Simulation summary

* CH3CH2O adsorbed on Rh(111) precovered with 2.5 Me-amd per nm², 1.57 nm² cell, Me-amd: N,N'-dimethylacetamidinate: rev-vdW-DF2 d(O_ads–Rh_surf), shortest 2.15 Å, maximum C–H bond distance in the adsorbate 1.11 Å, C–C bond length in the adsorbate 1.52 Å, d(C–O) in the adsorbate 1.43 Å